Within PBEsol, Ti4BC3 [Cm] (remark: doubtful: the cell and its end members may not have kept one structure) is found to have an enthalpy of mixing ΔH_mix from the Cmcm end members TiB and TiC of 283.7 meV atom⁻¹.

Ti4B3C [Cm] was studied in RPA@r²SCAN (remark: doubtful: the cell and its end members may not have kept one structure), where its enthalpy of mixing ΔH_mix from the Cmcm end members TiB and TiC equals 67.78 meV atom⁻¹.